Ti(HCl)(NH2)(ads) on TiN(100) with N/Ti termination
functional: rev-vdW-DF2
remark: this method missed its lab check; some starts fell apart, so it may be short-lived
formation energy (against Ti(s), HCl(g), NH3(g) and H2(g)): -0.21 eV

thermal ALD of RuAl on Al-terminated RuAl(100) from Ru(C6H6)(chd), then Al(CH3)3, doses: 10 Pa for 2 s then 100 Pa for 10 s, with 5 s purges, chd: 1,3-cyclohexadiene
functional: a mean-field microkinetic model on optB88-vdW//rev-vdW-DF2 (worse than guessing on published processes)
remark: this model missed its lab check; growth from the precursor alone may be false; the model has no sink for the precursor's carbon, so any that stays limits growth; growth, off the film's composition, with solid C favoured; the co-reactant alone keeps depositing its own metal
net Al growth per cycle (400 °C): 3.0 atoms/nm²
net Ru growth per cycle (400 °C): 0.36 atoms/nm²

paired Sc_Al and V_N at the 180° DW on (21-30) in wz-AlN, an IDB* with a kink every 2½ cells, whose step moves those kinks, charge +1, defect at (0.333, 0.667, 0) and (0.333, 0.667, 0.5) of the non-polar parent's cell, one defect per 82 Å² of wall
functional: r2SCAN+rVV10
remark: not checked against measurements; uncorrected for its images' field, which can attract the wall
binding energy to the wall (positive if they attract): 0.223 eV
size of its energy difference between the two domains: 0.219 eV

the gas-phase insertion Ta(CH3)3Cl2 + SiH2 → Ta(SiH2Cl)(CH3)3Cl
functional: PW6B95-D3(BJ)//ωB97X-D3(BJ)
remark: the same calculation in ωB97M-V missed its lab check on transition metals' reaction enthalpies; the bond is only partly broken in the product
reaction enthalpy at 298 K: -160.1 kJ/mol

reaction of the GeO2 model cluster Ge(OH)3-OGe(OH)3 with HF2⁻ and NH4⁺ in water that breaks the Ge–O bond, 3 further explicit waters, etchant at 1 mol/L, its parts already together, associative path
functional: ωB97M-V/SMD//B3LYP-D4
remark: this method missed its lab check
Gibbs energy barrier at 25 °C (largest rise from the reactants or any minimum reached first): 20.7 kJ/mol
log10 of the Eyring rate per bond in s⁻¹ (25 °C, 1 mol/L of preassociated etchant): 9.2

amorphous InGaZnO4 (cooled at 3 K/ps), O atom (bonded to 1 In, 1 Ga and 1 Zn; to 1 In, 1 Ga and 2 Zn without the defect; 2.41 Å from the defect) at an O vacancy holding one H (charge -1; as H on metal; the missing O was bonded to 1 In, 1 Ga and 2 Zn; nearest metals Ga at 1.7 Å, Zn at 1.9 Å, In at 2.4 Å, Zn at 2.5 Å and Ga at 3.5 Å)
functional: r²SCAN
remark: such values missed their lab check; a learned potential made the glass; it may ionize in a larger cell; metals trap two of the electrons, and in HSE06 such forms are almost never as stable as charge +1
quadrupole coupling C_Q of ¹⁷O: -2.93 MHz
field-gradient asymmetry η: 0.75

a-MoO3 surface (4.1 OH nm⁻²) representing the native oxide of molybdenum, reaction O-H* + Ru(C6H6)(chd) → O-Ru(C6H6)(chd·H)* (Ru(C6H6)(chd) = (benzene)(1,3-cyclohexadiene)ruthenium), 1.46 nm² cell
functional: HSE06-D3(BJ)//r2SCAN+rVV10
remark: not checked against measurements; one patch of a glass that a learned potential made
reaction energy (from the separated reactants to the adsorbed products): -1.76 eV

O_i in a-Ga-Zn-O (Ga:Zn = 5:1), at a site where it rests at charge 0 as a peroxide ion, with O bonded to Ga at 1.90 Å, Ga at 2.23 Å, Zn at 2.36 Å, and O bonded to Ga at 1.96 Å, Ga at 2.08 Å, Fermi level at the conduction band minimum, against ½O2
functional: HISS
remark: a learned potential made the glass; not checked against measurements, and a related check on crystals missed; a single hole may be bound too weakly; one site in one model
formation energy (charge -1): -0.70 eV